SrAgAl2 (space group Cmcm, no. 63) was studied in r²SCAN, where its stiffness coefficient c44 equals 23.2 GPa, its stiffness coefficient c55 equals 47.2 GPa and its stiffness coefficient c66 equals 19.3 GPa.
Within r²SCAN, Sc4SbPTe2 (space group P2/m, no. 10) is found to have a volume-normalised absorption cross-section of a small spherical particle in water over 400–700 nm of 13 μm²/μm³ and a volume-normalised absorption cross-section of a small spherical particle in water over 700–1350 nm of 7.9 μm²/μm³.
Within r²SCAN, 9R-barium iridate (space group R-3m, no. 166) is found to have a plasma energy ħω_p of 0.94 eV, a root-mean-square Fermi velocity of 1.01 ×10⁵ m/s, a ρ0λ product of 64.8 ×10⁻¹⁶ Ω m², a minimum unscreened plasma frequency of 0.40 eV, a plasma frequency along the direction where it is highest of 1.12 eV and a figure of merit ρλ along the optimal transport axis of 45.9 ×10⁻¹⁶ Ω m².
Within r²SCAN+rVV10, K3Pr2DyS6 (space group C2/m, no. 12) is found to have a dNN(Dy–S) of 2.77 Å, a dNN(Pr–S) of 2.87 Å and a dNN(K–S) of 3.17 Å.